First-principles data

formula & case & functional & remark & doping-induced shift of the lowest sublevel of the split valence band edge [eV] & share of the valence-band-edge spectral weight in the lowest split level [%] & doping-induced shift of the second-lowest VBM-derived level [eV] & spectral weight of the second-lowest sublevel of the split valence band edge [%] \\
\hline
Sn-doped 4H-SiC (P6₃mc, 1.0×10²¹ cm⁻³, 2.08% of C sites substituted) & ordered neutral h-site dopants, 4 Si neighbors, undoped-host lattice (r2SCAN), site sym. 3m, w/o SOC & TASK on r²SCAN geometries & not checked against measurements; another form is close in energy, and other methods may prefer it; the valence band edge is ill-defined & -0.235 & 69 & 0.861 & 26 \\
ZnO (P63mc) with H on 6.25% of the O sites (2.6×10²¹ cm⁻³) & periodic array of neutral dopants, at the undoped r2SCAN lattice, site symmetry 3m, no spin-orbit coupling & LAK on r²SCAN geometries & not checked against measurements; another form is close in energy, and other methods may prefer it & -0.562 & 8 & -0.047 & 76 \\